Calculations on GaCoNa2O4 (C2/m) (uniaxial [010] strain of +0.8%) with PET-OMat-S+D3(BJ) (machine-learned potential) yield a total energy per atom referenced to zero strain of 0.475 meV per atom and a uniaxial stress (+ tensile, − compressive) of 1.907 GPa.
With Stillinger-Weber (force field), we obtain for ZnCdTeSe (R3m) (under +3.6% shear between [1-100] and [0001]) a total energy per atom referenced to zero strain of 2.866 meV per atom and a stress in shear of 0.902 GPa.
Calculations on alpha-Si3N4 (P31c) ((11-20) plane strained biaxially by +1.5%) with PET-OMat-S (machine-learned potential) yield a total energy per atom referenced to zero strain of 6.516 meV per atom and a mean in-plane stress σ∥ (positive = tensile) of 6.606 GPa.
With DFT-r2SCAN, we obtain for MoN (P63/mmc) (+1.6% uniaxial strain along [0001]) a total energy per atom referenced to zero strain of 5.016 meV per atom and a uniaxial stress (+ tensile, − compressive) of 10.03 GPa.
With PET-OMat-S (machine-learned potential), we obtain for TaCuAl2 (I4/mmm) (+2.25% shear strain between [100] and [001]) a total energy per atom referenced to zero strain of 1.235 meV per atom and a stress in shear of 1.158 GPa.
Calculations on ordered PbS0.5Se0.5 (P4/mmm) (uniaxial [001] strain of +1%) with MACE-MPA-0 (machine-learned potential) yield a total energy per atom referenced to zero strain of 0.864 meV per atom and a uniaxial stress (+ tensile, − compressive) of 0.941 GPa.
Calculations on Nb2O5 (Pmm2) ((010) plane strained biaxially by +0.8%) with PET-OMat-S (machine-learned potential) yield a total energy per atom referenced to zero strain of 2.332 meV per atom and a mean in-plane stress σ∥ (positive = tensile) of 3.412 GPa.
With PET-OMat-S (machine-learned potential), we obtain for Al3Co3Ti2 (P-4m2) ((001) plane strained biaxially by +0.75%) a total energy per atom referenced to zero strain of 0.827 meV per atom and a mean in-plane stress σ∥ (positive = tensile) of 1.298 GPa.
Calculations on Ni3Pt3RuMn (P4mm) ((001) plane strained biaxially by +2%) with SevenNet-0 (machine-learned potential) (remark: doubtful: it relaxed to a cell whose proportions differ from the given one's by over 8%) yield a total energy per atom referenced to zero strain of 2.739 meV per atom and a mean in-plane stress σ∥ (positive = tensile) of 1.625 GPa.
With DFT (LDA), we obtain for SnF2 (P41212) (-0.8% uniaxial strain along [100]) (remark: doubtful: it includes the strain energy of another functional's geometry) a total energy per atom referenced to zero strain of -0.725 meV per atom.
With MACE-MPA-0 (machine-learned potential), we obtain for a two-dimensional crystal of HfSrTe6 (biaxial in-plane strain ε = +4%) a total energy per atom referenced to zero strain of 29.98 meV per atom and an average in-plane stress (tensile positive) of 4.544 N/m.
With MACE-MPA-0 (machine-learned potential), we obtain for NiCo2Si6 (P-3m1) ((11-20) plane strained biaxially by -1.2%) a total energy per atom referenced to zero strain of 3.988 meV per atom and a mean in-plane stress σ∥ (positive = tensile) of -4.169 GPa.
Calculations on ordered CoGe0.25Si0.75 (R3) ((0001) plane strained biaxially by +0.75%) with DFT-PBEsol yield a total energy per atom referenced to zero strain of 1.580 meV per atom and a mean in-plane stress σ∥ (positive = tensile) of 3.027 GPa.
Calculations on TiSnBa2O6 (P4/mmm) ((001) plane strained biaxially by -0.8%) with PET-OMAD-S (machine-learned potential) yield a total energy per atom referenced to zero strain of 1.730 meV per atom and a mean in-plane stress σ∥ (positive = tensile) of -2.648 GPa.
Calculations on galena (PbS) (+1.5% axial strain along [001] at fixed cross-section) with DFT-PBEsol yield a total energy per atom referenced to zero strain of 2.527 meV per atom and a uniaxial stress (+ tensile, − compressive) of 2.030 GPa.
Calculations on ordered Zr0.25Ti0.75O2 (Cm) (uniaxial [100] strain of +3%) with rigid-ion Morse (force field) yield a total energy per atom referenced to zero strain of 3.270 meV per atom and a uniaxial stress (+ tensile, − compressive) of 2.741 GPa.
With PET-OMAD-S+D3(BJ) (machine-learned potential), we obtain for MgZn2S2Se (P3m1) (+3% biaxial strain in the (0001) plane, other dimensions held) a total energy per atom referenced to zero strain of 17.59 meV per atom and a mean in-plane stress σ∥ (positive = tensile) of 4.268 GPa.
With PET-MAD-S 1.6 (machine-learned potential), we obtain for a two-dimensional crystal of WSeS (+0.75% uniaxial strain along the shortest lattice vector) a total energy per atom referenced to zero strain of 0.652 meV per atom and a uniaxial membrane stress (negative in compression) of 0.925 N/m.
With MACE-MPA-0 (machine-learned potential), we obtain for hexagonal NbSi2 ((0001) plane strained biaxially by -3.6%) a total energy per atom referenced to zero strain of 50.55 meV per atom and a mean in-plane stress σ∥ (positive = tensile) of -16.57 GPa.
With DFT-PBEsol, we obtain for Te-I ((0001) plane strained biaxially by -1%) a total energy per atom referenced to zero strain of 1.183 meV per atom and a mean in-plane stress σ∥ (positive = tensile) of -0.457 GPa.
Calculations on beta-Sn-type InSb ((001) plane strained biaxially by -0.8%) with PBE+D3(BJ) (remark: doubtful) yield a total energy per atom referenced to zero strain of 1.718 meV per atom.
With rigid-ion Morse (force field), we obtain for Zr5CaBa4O15 (Cmmm) (uniaxial [001] strain of -2%) a total energy per atom referenced to zero strain of 7.146 meV per atom and a uniaxial stress (+ tensile, − compressive) of -8.117 GPa.
Calculations on Ti2Ni2Cu2Al9 (P3m1) (+2.25% shear strain between [0001] and [11-20]) with EAM (force field) yield a total energy per atom referenced to zero strain of 0.244 meV per atom and a stress in shear of 0.211 GPa.
Calculations on a two-dimensional crystal of CrSe2 (uniaxial strain εyy = +1%, y in-plane and ⊥ shortest lattice vector) with SevenNet-l3i5 (machine-learned potential) yield a total energy per atom referenced to zero strain of 0.301 meV per atom and a uniaxial membrane stress (negative in compression) of 0.284 N/m.